First-principles data

At the LDA level, TiRuBi2O8 [Amm2] (remark: doubtful: it includes the strain energy of another functional's geometry) shows a mixing energy relative to RuBiO$_4$ and TiBiO$_4$ in the Cmcm structure of -47.10 meV atom⁻¹.